Simulation summary

Pd₅Al intermetallic in C2/m; r²SCAN (remark: without LO-TO splitting); highest-frequency Γ mode without LO–TO splitting: 236 1/cm
scandium indium sulfide ScInS₂ in P6₃/mmc; PET-OMAD-S (machine-learned potential) (remark: without LO-TO splitting); highest-frequency Γ mode without LO–TO splitting: 352 1/cm
CuScSn intermetallic in P6₃mc, in the CuTiSn lattice; r²SCAN (remark: without LO-TO splitting); highest-frequency Γ mode without LO–TO splitting: 323 1/cm
Mg6In2N in P4/mmm; MACE-MPA-0 (machine-learned potential) (remark: without LO-TO splitting); highest-frequency Γ mode without LO–TO splitting: 391 1/cm
sodium gallium arsenide NaGaAs in C2/m, biaxially strained by -3% in the (001) plane; B3LYP (remark: without LO-TO splitting); highest-frequency Γ mode without LO–TO splitting: 274 1/cm
In₂Al₃N₄Sb in R3m; GGA-PBEsol (remark: without LO-TO splitting); highest-frequency Γ mode without LO–TO splitting: 745 1/cm
Zr3S2Se4 in P-3m1; rVV10 (remark: without LO-TO splitting); highest-frequency Γ mode without LO–TO splitting: 306 1/cm
Fr₂NbOF₅ in I4mm; r²SCAN (remark: without LO-TO splitting); highest-frequency Γ mode without LO–TO splitting: 889 1/cm
AgNi₇ intermetallic in P4/mmm; EAM (force field) (remark: without LO-TO splitting); highest-frequency Γ mode without LO–TO splitting: 303 1/cm
calcium iron silicide CaFe₂Si₂ in I4/mmm, +2% strain along [100], no Poisson relaxation; PET-OMat-S (machine-learned potential) (remark: without LO-TO splitting); highest-frequency Γ mode without LO–TO splitting: 394 1/cm
IrCu3Al2 in Cmmm; optB88-vdW (remark: without LO-TO splitting); highest-frequency Γ mode without LO–TO splitting: 348 1/cm
NbV2C2 in R-3m; MACE-MPA-0 (machine-learned potential) (remark: without LO-TO splitting); highest-frequency Γ mode without LO–TO splitting: 544 1/cm
Sr2AgMg in Amm2; r²SCAN (remark: without LO-TO splitting); highest-frequency Γ mode without LO–TO splitting: 202 1/cm
L12 Ni₃Pd in Pm3̄m; HISS (remark: without LO-TO splitting); highest-frequency Γ mode without LO–TO splitting: 233 1/cm
B₂PAs in P4̄m2, biaxially strained by -1.5% in the (100) plane; r²SCAN (remark: without LO-TO splitting); highest-frequency Γ mode without LO–TO splitting: 793 1/cm
Li₂Mg₂TlGaO₆ in C2, biaxially strained by +1.5% in the (001) plane; r2SCAN+D3(BJ) (remark: without LO-TO splitting); highest-frequency Γ mode without LO–TO splitting: 592 1/cm
GaAl₂P₂Sb in Imm2; GGA-PBEsol (remark: without LO-TO splitting); highest-frequency Γ mode without LO–TO splitting: 413 1/cm
orthorhombic BeSiN₂ in Pna2₁; GGA-PBEsol (remark: without LO-TO splitting); highest-frequency Γ mode without LO–TO splitting: 929 1/cm
In4PSb3 in P3m1; HSE (remark: without LO-TO splitting); highest-frequency Γ mode without LO–TO splitting: 303 1/cm
Cu₃VS₂Te₂ in Cmm2; PET-OMAD-S (machine-learned potential) (remark: without LO-TO splitting); highest-frequency Γ mode without LO–TO splitting: 420 1/cm
Ba5Ta4O15 in P-3m1, -0.8% uniaxial strain along [1-100]; GGA-PBEsol (remark: without LO-TO splitting); highest-frequency Γ mode without LO–TO splitting: 853 1/cm
Be3MgSeTe3 in R3m, -2.4% uniaxial strain along [0001], other dimensions held; HSE (remark: without LO-TO splitting); highest-frequency Γ mode without LO–TO splitting: 563 1/cm
Pb₅S₂Se₂Te in R3m, [0001] axis strained uniaxially by +1%; GGA-PBEsol (remark: without LO-TO splitting); highest-frequency Γ mode without LO–TO splitting: 218 1/cm
Hf₂IrAl₃ intermetallic in R3̄m; GGA-PBEsol (remark: without LO-TO splitting); highest-frequency Γ mode without LO–TO splitting: 493 1/cm
Pb₃SnS₂Se₂ in Cmmm, under 2 GPa; r²SCAN (remark: without LO-TO splitting); highest-frequency Γ mode without LO–TO splitting: 227 1/cm
cadmium mercury zinc selenide Cd₂HgZnSe₄ in Cm; PET-OMat-S (machine-learned potential) (remark: without LO-TO splitting); highest-frequency Γ mode without LO–TO splitting: 192 1/cm
CdPb₄S₂Se₃ in Imm2; r²SCAN (remark: without LO-TO splitting); highest-frequency Γ mode without LO–TO splitting: 234 1/cm
lanthanum hafnium platinum germanide LaHfPt₂Ge₂ in P3̄m1; SevenNet-l3i5 (machine-learned potential) (remark: without LO-TO splitting); highest-frequency Γ mode without LO–TO splitting: 207 1/cm
In3Al2Sb5 in R3m; GGA-PBEsol (remark: without LO-TO splitting); highest-frequency Γ mode without LO–TO splitting: 312 1/cm
Co₂Si₂Ge in P3̄m1; HSE (remark: without LO-TO splitting); highest-frequency Γ mode without LO–TO splitting: 416 1/cm
Pd₂In₃ intermetallic in P3̄m1, [0001] axis strained uniaxially by +2.4%; HSE (remark: doubtful: the k-mesh, or the interpolation on it, may be too coarse; without LO-TO splitting); highest-frequency Γ mode without LO–TO splitting: 169 1/cm
AlB₄N₅ in I4̄m2, under 10 GPa; GGA-PBEsol (remark: without LO-TO splitting); highest-frequency Γ mode without LO–TO splitting: 1220 1/cm